[r2SCAN] S on the Ni site at the (011) twin boundary in MnP-type NiSi, Ni substitutional site, 2.9 Å off the boundary plane, 1 solute/0.66 nm² (remark: not checked against measurements): E_seg relative to a substitutional site in bulk NiSi (negative if bound) = -0.33 eV